Computed values

Q: What does optB88-vdW give for ordered KTa₀.₅Nb₀.₅O₃ (space group Cm, monoclinic) (uniaxial strain ε = +1% along [001])?
A: The electron band mass is 0.63 m0.

Task: estimate the LDA result for GaSbSe₃ (space group Cc, monoclinic).
Answer: electron band mass 0.38 m0

Task: estimate the mBJ result for NaBiPb₂O₆ (space group C2/m, monoclinic).
Answer: electron band mass 0.49 m0

Task: estimate the PBEsol result for KAg2SbCl6 (space group R3).
Answer: electron band mass 0.91 m0

Task: estimate the SOGGA11 result for tetragonal CaTiO₃ (space group I4/mcm, tetragonal) (uniaxial strain ε = -1.5% along [110]) (remark: doubtful).
Answer: electron band mass 0.85 m0

Task: estimate the r2SCAN result for AgCd₂AlS₄ (space group Aem2, orthorhombic).
Answer: electron band mass 0.20 m0

Q: What does MS0 give for InBr (space group Pm-3m, cubic)?
A: The electron band mass is 0.19 m0.

Q: What does SCAN give for Rb₂InBiBr₆ (space group R3, rhombohedral)?
A: The electron band mass is 0.41 m0.

Task: estimate the vdW-DF-C09 result for Ca₄Bi₂O (space group I4/mmm, tetragonal) (strained +2.4% in shear between [001] and [100]).
Answer: electron band mass 0.19 m0

Task: estimate the HSE06 result for ordered AlP₀.₂₅As₀.₂₅Sb₀.₅ (space group Cm, monoclinic) (uniaxial strain ε = -1.5% along [001]).
Answer: electron band mass 0.34 m0

Task: estimate the r2SCAN result for CdSnHg₄Zn₂Te₈ (space group Cm, monoclinic).
Answer: electron band mass 0.09 m0

Q: What does HSE06 give for NaBe₄As₃ (space group P4/mmm, tetragonal)?
A: The electron band mass is 0.40 m0.

Task: estimate the r2SCAN+D3(BJ) result for alpha-KrF₂ (pressure: 1 GPa).
Answer: electron band mass 1.04 m0

Task: estimate the HSE12s+SOC result for C₁₁H₁₂FIN₄O₃ (space group P1, triclinic) (pressure: 1 GPa).
Answer: electron band mass 1.55 m0

Q: What does PBEsol give for YAgSSe (space group P21) (at 8 GPa)?
A: The electron band mass is 0.53 m0.

Q: What does PBEsol give for BaPtTeS₆ (space group P-31c, trigonal)?
A: The electron band mass is 1.88 m0.

Task: estimate the PBEsol result for CaPbSn₂Te₄ (space group Imma, orthorhombic) (Imma-ordered, unlike-pair fraction 62%) (remark: doubtful: the gap is so narrow that the bands may be inverted).
Answer: electron band mass 0.09 m0

Q: What does GLLB-SC give for In3GaP4 (space group Amm2) (+2.25% biaxial strain in the (001) plane)?
A: The electron band mass is 0.08 m0.

Q: What does HSE06 give for NaFeAlH₆ (space group P312, trigonal) (+1.5% (0001) biaxial strain, out-of-plane dimension fixed)?
A: The electron band mass is 1.09 m0.

Q: What does PBEsol give for Li₃PSe₄ (space group Pmn2₁, orthorhombic) (-2.4% (010) biaxial strain) (remark: doubtful)?
A: The electron band mass is 0.61 m0.

Q: What does EV93 give for CaAg₂SnSe₄ (space group I-42m, tetragonal)?
A: The electron band mass is 0.23 m0.

Task: estimate the LDA result for palmierite-type Sr₃V₂O₈.
Answer: electron band mass 1.81 m0

Q: What does r2SCAN give for BaCaBiBr (space group R-3m, rhombohedral) (uniaxial strain ε = -1.5% along [1-100]) (remark: doubtful)?
A: The electron band mass is 0.68 m0.

Task: estimate the LAK result for ordered ZnGe₀.₅Si₀.₅N₂ (space group I-4, tetragonal).
Answer: electron band mass 0.28 m0

Q: What does r2SCAN give for PbMg₅Se₄Te₂ (space group P3m1, trigonal)?
A: The electron band mass is 0.93 m0.

Task: estimate the r2SCAN result for Bi₂Ge₂O₇ (space group Fd-3m, cubic).
Answer: electron band mass 0.55 m0

Q: What does HLE17 give for SbB₃N₄ (space group Cm, monoclinic) (remark: doubtful: the gap is so narrow that the bands may be inverted)?
A: The electron band mass is 0.65 m0.

Q: What does HSE06 give for NaLiZnSe₂ (space group P3m1, trigonal)?
A: The electron band mass is 0.17 m0.

Task: estimate the PBEsol result for CsAuSe₂ (space group P4/mbm, tetragonal) (pressure: 0.5 GPa).
Answer: electron band mass 0.51 m0

Q: What does HSE03 give for BeMg₃S₄ (space group I-42m, tetragonal)?
A: The electron band mass is 0.43 m0.

Task: estimate the PBEsol result for ordered Ba₀.₅Sr₀.₅PbSe₂ (space group P2/m, monoclinic).
Answer: electron band mass 0.21 m0

Task: estimate the SCAN result for ordered Hf₀.₇₅Zr₀.₂₅O₂ (space group P-4m2, tetragonal).
Answer: electron band mass 1.02 m0